DFT results

r2SCAN gives AlCuDy (space group P-62m) a shear elastic modulus of 47 GPa and a modulus of elasticity of 120 GPa. PBEsol gives Al4CoGe (space group I4/mcm) a K0 of 104 GPa. r2SCAN predicts that V6ON5 (space group P-62m) has a density of 6.36 g/cm³, a cohesive energy per atom of 6.05 eV atom⁻¹ and a N(EF) of 0.195 per eV per atom. HSE06 predicts that Al2C7N2Si7 (space group Pmn2_1) has a computed minimum direct band gap of 2.28 eV. r2SCAN+rVV10 gives Pr2OCl3 (space group C2/m) a density of 4.57 g/cm³ and a signed distance to the hull of all other phases (positive above) of 24 meV/atom. r2SCAN+rVV10 gives CuGa2 (space group Fm-3m) a shear elastic modulus of 36 GPa and a modulus of elasticity of 97 GPa. r2SCAN predicts that Ba11FH24KO3Ru4 (space group P4/m) has a K0 of 54 GPa. G0W0 from r2SCAN predicts that AsTeY2 (space group R-3m) has an excited-electron lifetime at 2 eV from one-shot GW of 5.5 fs, a hot-electron inelastic mean free path at 2 eV calculated with G0W0 of 2.3 nm, a hot-electron inelastic mean free path at 5 eV calculated with G0W0 of 0.9 nm, a hot-hole lifetime at 2 eV (G0W0) of 22.8 fs and an inelastic scattering length of holes at 2 eV in the G0W0 approximation of 10.3 nm. r2SCAN gives CsO3Pa (space group Pm-3m) a Raman efficiency of the most intense line above 50 cm⁻¹ of 0.0 10⁻⁹ per cm and steradian, a Raman efficiency summed over all non-longitudinal modes above 50 cm⁻¹ of 0.0 10⁻⁹ per cm and steradian and a frequency of the highest optical mode at q = 0 neglecting LO–TO splitting of 326 cm⁻¹. r2SCAN predicts that the (11-28) surface of ScV3B8 (space group P6/mmm) has a work function Φ of 4.41 eV. r2SCAN gives Cu5GePt2 (space group Pbam) a shear elastic modulus of 53 GPa and a modulus of elasticity of 144 GPa. r2SCAN predicts that the (100) face of mercury sulfide (space group C2/c) has a valence band maximum below the vacuum level of 6.05 eV. As measured, HgS (phase not stated) has an ionisation energy of 5.9 eV (photoelectric threshold). Boltzmann equation in r2SCAN+rVV10 predicts that ordered CaTe0.5Se0.5 (space group R-3m) (temperature: 300, grain: 20) has an average lattice thermal conductivity at 300 K from the Boltzmann transport equation with r2SCAN of 6.82 W m⁻¹ K⁻¹, a lowest principal lattice thermal conductivity at 300 K from the phonon Boltzmann equation with r2SCAN force constants of 6.63 W m⁻¹ K⁻¹, a lattice thermal conductivity anisotropy ratio κ_max/κ_min at 300 K (BTE, r2SCAN) of 1.08, a ⟨Γ/ω⟩ (phonon BTE, r2SCAN, 300 K) of 1.15 %, a relative coherence contribution to the lattice thermal conductivity at 300 K (BTE, r2SCAN) of 1.27 % and an average lattice thermal conductivity at 300 K for a grain size of 20 nm (r2SCAN+rVV10) of 2.6 W m⁻¹ K⁻¹. r2SCAN gives YBi7Mo4O24 (space group P1) a net spin moment of 0.00 Bohr magnetons per atom. r2SCAN predicts that Ga2LiN4Ta (space group Pc) has a net spin moment of 0.00 Bohr magnetons per atom. HSE06 gives ordered Ga0.2Al0.8N (space group R3m) a formation energy per atom of -1.29 eV atom⁻¹.